First-principles data

When intermetallic Ag$_3$Cu$_3$Sn$_2$ (Pm) (uniaxially strained by -0.8% along [001]) is calculated with DFT-PBEsol, the distance from Sn to its farthest first-shell neighbor is 3.019 Å and the average transverse strain is 0.298 %.